Simulation summary

Formula & Case & Functional & Remark & Electron kinetic energy at the ionisation cross-section peak (E_peak) [eV] \\
\hline
gaseous SnMe & name: methyltin & binary-encounter-Bethe (BEB) theory on G0W0 levels//ωB97X-D3(BJ) & not checked against measurements & 52 \\
gaseous SiMe2(NHMe) & name: dimethyl(methylamido)silicon & binary-encounter-Bethe (BEB) theory on G0W0 levels//ωB97X-D3(BJ) & not checked against measurements & 68 \\
gaseous C2N2 & name: cyanogen & binary-encounter-Bethe (BEB) theory on G0W0 levels//ωB97X-D3(BJ) & not checked against measurements & 88 \\
gaseous Ga(NEt2)3 & name: tris(diethylamido)gallium & binary-encounter-Bethe (BEB) theory on G0W0 levels//ωB97X-D3(BJ) & not checked against measurements & 74 \\